Calculated properties

Within PBEsol, Cd$_{4}$ZnS$_{5}$ (space group R3m) (+2.4% biaxial (0001) strain at constant perpendicular cell length) is found to have an orientationally averaged effective hole mass (harmonic average) of 0.290 m_e, a strain energy per atom of 10.35 meV/atom and a direction-averaged in-plane stress σ$_{ip}$ (positive for tension) of 3.083 GPa.

Within r2SCAN+rVV10, C$_{6}$H$_{12}$N$_{2}$PdS$_{4}$ (space group P$\bar{1}$) ((100) biaxial strain, ε = -1%) is found to have an orientationally averaged effective hole mass (harmonic average) of 2.415 m_e, a strain energy per atom of 0.156 meV/atom and a direction-averaged in-plane stress σ$_{ip}$ (positive for tension) of -0.249 GPa.

Within rev-vdW-DF2, InGaO3 (space group Cmc21) (+1% biaxial strain in the (010) plane) is found to have an orientationally averaged effective hole mass (harmonic average) of 1.540 m_e, a strain energy per atom of 1.773 meV/atom and a direction-averaged in-plane stress σ$_{ip}$ (positive for tension) of 2.315 GPa.

Ga$_{2}$Al$_{3}$P$_{5}$ (space group R3m) was studied in r2SCAN, where its orientationally averaged effective hole mass (harmonic average) equals 0.299 m_e.

Within SG4, YBO$_{2}$Se (space group Cmc2$_{1}$) (uniaxially strained by +1.2% along [010]) (remark: doubtful) is found to have an orientationally averaged effective hole mass (harmonic average) of 0.670 m_e.

ZrTeSe4 (space group C2/m) (+3% biaxial strain in the (100) plane) was studied in r2SCAN+D3(BJ) (remark: doubtful), where its orientationally averaged effective hole mass (harmonic average) equals 0.163 m_e.

Within rev-vdW-DF2, As$_{2}$S$_{2}$Se (space group R$\bar{3}$m) ((0001) biaxial strain, ε = +0.75%) (remark: doubtful) is found to have an orientationally averaged effective hole mass (harmonic average) of 0.358 m_e.

Within r2SCAN, double perovskite strontium yttrium tantalate (at p = 4 GPa) (remark: doubtful) is found to have an orientationally averaged effective hole mass (harmonic average) of 3.595 m_e.

Within HSE06+D3(BJ), C5H5NO3S (space group P21/c) (at 2 GPa) (remark: doubtful) is found to have an orientationally averaged effective hole mass (harmonic average) of 5.572 m_e.

Within r2SCAN, Cs2BaCd2S4 (space group C2/m) (remark: doubtful) is found to have an orientationally averaged effective hole mass (harmonic average) of 1.670 m_e.

alpha-tin monoselenide (space group Pnma) (shear strain of +1.2% between the [100] and [010] directions) was studied in GAM, where its orientationally averaged effective hole mass (harmonic average) equals 0.313 m_e and its median optical transition energy equals 2.810 eV. Experiment gives unstrained SnSe (orthorhombic, distorted NaCl, Pnma) a hole mass of 0.15 m_e.

Hf$_{2}$FePtSb$_{2}$ (space group I$\bar{4}$2d) ((001) biaxial strain, ε = -1.2%) was studied in AK13, where its orientationally averaged effective hole mass (harmonic average) equals 1.275 m_e.